HSEsol run on ferroelectric tin hypothiodiphosphate finished: calculated band gap = 2.47 eV